Calculated properties

1. cubic Co4 Hf1 V3 (Im-3m): GGA-PBEsol computed band-gap energy 0.00 eV
2. Cs3KAg2As2 (Pm): HSE E_f -0.41 eV per atom
3. InGa3Te2S2 (P3m1), +1.12% shear strain between [1-100] and [11-20]: r2SCAN+D3(BJ) energy difference ΔE with respect to the unstrained lattice 0.317 meV per atom, τ 0.337 GPa
4. trigonal Ag1 Au1 Cl6 (P312), [0001], [1-100] shear strain component = +1.12%: GGA-PBEsol frequency of the lowest Γ-point optical mode (negative values denote imaginary frequencies) 38.69 cm⁻¹